First-principles data

formula  method  minimum adatom–Pt distance in the ground-state adsorption geometry [angstrom]  zad − z_top(clean) at the lowest-energy site [angstrom]  Bader charge at the most stable site [e]  absolute Hirshfeld spin moment of the adatom at its most stable site [μB]  hcp versus fcc hollow energy difference, hcp minus fcc [eV]
a single Ni adatom on Pt(111) under 1.5% of biaxial tension  DFT (PBEsol)  2.38  1.63  0.34  0.53  0.092